compound  space group  case  theory  result
orthorhombic SnHfGe2O8  Imm2  -  DFT (r2SCAN)  lattice constant a 6.504 angstrom; b-axis length 6.560 angstrom; c lattice constant 6.110 angstrom
hexagonal Bi2FeZr3Sc3  P-62m  -  DFT (r2SCAN)  lattice constant a 7.891 angstrom; c lattice constant 3.769 angstrom
TiHf3S4Se4  -  point defect P_S (site 4 of 4) in a sheet, 1/12 substitution  DFT (r2SCAN)  lattice constant a 3.656 angstrom; b-axis length 12.61 angstrom; distance between the outermost atomic planes 3.212 angstrom; average of the 3 shortest interatomic distances from the doping site 2.524 angstrom; change in the in-plane area per atom -0.730 %
AlB2-type VB2  P6/mmm  Ta substituting for V, 1 in 8  DFT (r2SCAN)  lattice constant a 3.001 angstrom; c lattice constant 3.060 angstrom; average of the 12 shortest interatomic distances from the doping site 2.343 angstrom; volume change per atom 2.633 %
CuAl2O4  Fd-3m  Ir substituting for Al, 25% Ir  DFT (r2SCAN)  lattice constant a 8.203 angstrom; average of the 6 shortest interatomic distances from the doping site 2.032 angstrom; volume change per atom 4.753 %
orthorhombic Y3Mg5  Cmmm  point defect Li_Mg (site 3 of 3), 1/20 substitution  DFT (r2SCAN)  lattice constant a 7.666 angstrom; b-axis length 10.57 angstrom; c lattice constant 5.215 angstrom; average of the 14 shortest interatomic distances from the doping site 3.459 angstrom; volume change per atom -0.299 %
tetragonal Ni3Fe2Mn  P4/mmm  point defect Cu_Ni (site 3 of 4), 8.33% Cu-doped  DFT (PBEsol)  lattice constant a 2.447 angstrom; c lattice constant 21.43 angstrom; average of the 12 shortest interatomic distances from the doping site 2.498 angstrom; volume change per atom 0.324 %
monoclinic Sc3SiS2  C2/m  point defect In_Sc (site 1 of 2), 1/15 substitution  DFT (r2SCAN)  lattice constant a 6.475 angstrom; b-axis length 11.46 angstrom; c lattice constant 3.773 angstrom; average of the 6 shortest interatomic distances from the doping site 2.745 angstrom; volume change per atom 1.654 %
cubic ZrBaO3  Pm-3m  point defect Gd_Ba, 25% Gd-doped  DFT (PBEsol)  lattice constant a 4.143 angstrom; average of the 12 shortest interatomic distances from the doping site 2.815 angstrom; volume change per atom -2.685 %
CaScAu4  -  (110) film, about 10 Å thick  DFT (PBEsol)  lattice constant a 5.065 angstrom; b-axis length 8.921 angstrom; avg. NN distance rNN 2.846 angstrom; distance between the outermost atomic planes 8.277 angstrom
corundum-type In2O3  R-3c  Sr substituting for In, 1 in 16  DFT (r2SCAN)  lattice constant a 5.547 angstrom; c lattice constant 14.64 angstrom; average of the 6 shortest interatomic distances from the doping site 2.443 angstrom; volume change per atom 1.990 %
RuCoNi2Al4  Pmm2  -  DFT (PBEsol)  lattice constant a 2.973 angstrom; b-axis length 4.023 angstrom; c lattice constant 8.044 angstrom; D_calc 6.649 g/cc; avg. NN distance rNN 2.470 angstrom; mean separation ⟨d⟩ between ruthenium and its 8 closest neighbors 2.514 angstrom